Calculated properties

cobalt-containing Σ = 3 (111)[1-10] symmetrical tilt (coherent twin) boundary in face-centred cubic Cu, replacing Cu, 3.01 solute atoms per nm²; LDA + Landauer transport (remark: the same calculation in r2SCAN missed its lab check on pure metals' clean boundaries; the solute hardly binds there; the solute's site lies off the boundary plane; the functionals differ widely on the added resistance; what a magnetic solute adds depends strongly on the functional; may not be converged); specific resistance added to the clean boundary's 0.236 fΩ m²; specific resistance 0.261 fΩ m²; mean electron reflection probability 22.5 %; Landauer conductance per area 0.8644 ×10¹⁵ S/m²
S at the (11-21)[1-100] symmetric tilt grain boundary in hcp Ru, substituting for Ru, 2.39 solute atoms per nm²; r2SCAN + Landauer transport (remark: this method missed its lab check on pure metals' clean boundaries; may not be converged); specific resistance added to the clean boundary's 0.233 fΩ m²; specific resistance 0.629 fΩ m²; mean electron reflection probability 49.6 %; Landauer conductance per area 0.7894 ×10¹⁵ S/m²
carbon interstitial at the asymmetric Σ33 grain boundary (-2 -13 5)/(-3 -3 2) in body-centered cubic molybdenum, 33.6° misorientation, rank 1 among 76 sites, lowest MLIP energy first, solute density 0.72 nm⁻²; PBEsol + Landauer transport (remark: the same calculation in r2SCAN missed its lab check on pure metals' clean boundaries); specific resistance added to the clean boundary's 0.032 fΩ m²; specific resistance 0.845 fΩ m²; mean electron reflection probability (incident from the (-2 -13 5) grain) 51.9 %; mean electron reflection probability (incident from the (-3 -3 2) grain) 51.1 %; Landauer conductance per area 0.6091 ×10¹⁵ S/m²
substitutional Al on the Ni site at the 52.2° Σ75 (3 -4 0)/(2 -11 10) asymmetric grain boundary in CsCl-type NiAl, lowest-energy of the configurations sampled, 1.63 antisite atoms nm⁻²; PBEsol + Landauer transport (remark: the same calculation in r2SCAN missed its lab check on pure metals' clean boundaries; includes any change in the boundary's own structure; a lower structure may exist; may not be converged); specific resistance added to the clean boundary's -0.003 fΩ m²
interstitial H at the Σ3 (112)[1-10] symmetric tilt grain boundary in CsCl-type RuAl, 4.59 solute atoms per nm²; PBEsol + Landauer transport (remark: the same calculation in r2SCAN missed its lab check on pure metals' clean boundaries); specific resistance added to the clean boundary's -0.014 fΩ m²; specific resistance 0.608 fΩ m²; mean electron reflection probability 45.4 %; Landauer conductance per area 0.7466 ×10¹⁵ S/m²
sulfur at the Σ5 [001](210) symmetrical tilt grain boundary in fcc rhodium, solute in interstitial positions, 6.19 per nm² of boundary area; PBEsol + Landauer transport (remark: the same calculation in r2SCAN missed its lab check on pure metals' clean boundaries; the solute changed the boundary's structure; may not be converged); specific resistance added to the clean boundary's 0.528 fΩ m²; specific resistance 0.846 fΩ m²; mean electron reflection probability 66.4 %; Landauer conductance per area 0.7855 ×10¹⁵ S/m²